Calculated properties

crystal	space group	case	experiment	functional	result
NbO-type molybdenum mononitride	-	-	-	RPA@r²SCAN	structural energy difference relative to the P63/mmc form 113.0 meV atom⁻¹
B5AlN4P2	R3, rhombohedral	-	-	HSE	calculated energy band gap 3.30 eV
ScZrTaO6	P-31c	on the lattice of ScTiTaO6	-	GGA-PBEsol	electron band mass 1.13 mₑ
GaLaCaGe	Amm2, orthorhombic	-	-	r²SCAN	isotropic aggregate V_S 2.673 km/s; Debye temperature derived from elastic moduli 295.7 K
Te2PtS6	C2/m	+1.5% uniaxial strain along [010]	-	PET-MAD-S 1.6+D3(BJ) (machine-learned potential)	mean atomic volume 23.2 A^3/atom
IrLi2Na2O4	C2/m, monoclinic	-	-	PBEsol+SOC	largest single-site spin moment (m_max) 0.326 μ_B; largest orbital moment magnitude on any atom 0.060 μ_B
In3Cu2Ti3	P-62m, hexagonal	under biaxial strain of +0.8% in the (0001) plane	-	r²SCAN	total magnetic moment per atom 0.12 μB per atom
ZrMnSc2O6	R3, rhombohedral	-	-	rigid-ion Morse (force field)	mean atomic volume 12.1 A^3/atom
HgCu2SiSeTe3	Cm, monoclinic	under biaxial strain of +2% in the (100) plane	-	GGA-PBEsol	density of states within about 0.2 eV of the Fermi energy 0.029 states/eV per atom; E(ε) − E(0) 7.080 meV atom⁻¹; average in-plane normal stress (+ tensile, − compressive) 2.181 GPa
CO2 (carbon dioxide)	P42/mnm, tetragonal	pressurized to 4 GPa	CO2 (solid, Pa-3) at ambient pressure: Young's modulus = 13.12 GPa (80 K)	r²SCAN+D3(BJ)	Hill shear modulus 10.96 GPa; isotropic Young's modulus in the Voigt–Reuss–Hill (VRH) scheme 29.58 GPa; C11 36.63 GPa; C12 32.30 GPa; C13 27.29 GPa
Al2Sr6O	Fm-3m, cubic	cell parameters taken from Sr6In2O	-	r²SCAN+rVV10	calculated energy band gap 0.00 eV
Co2V3	C2/c, monoclinic	-	-	r²SCAN	crystallographic density D_x 7.543 g/cc; mean nearest-neighbour distance 2.351 angstrom; length of lattice vector a 8.810 angstrom; lattice constant b 4.418 angstrom; cell parameter along the c axis 6.543 angstrom; ∠(a, c) of the conventional cell 110.6 degrees
PdZn3Au10W2	Amm2, orthorhombic	-	-	GGA-PBEsol	mean atomic volume 16.1 A^3/atom
BeO	P42/mnm	-1% uniaxial strain along [100]	-	r²SCAN	m_h* (harmonic average over directions) 1.224 mₑ; E(ε) − E(0) 0.700 meV atom⁻¹; σ_uniaxial (tensile > 0) -2.803 GPa
NiSrSe3	P63mc, hexagonal	-	-	OFR2	density of states within about 0.2 eV of the Fermi energy 0.734 states/eV per atom
InZr2Hf	P4/mmm, tetragonal	-	-	PET-OMat-S (machine-learned potential)	bulk modulus B 93 GPa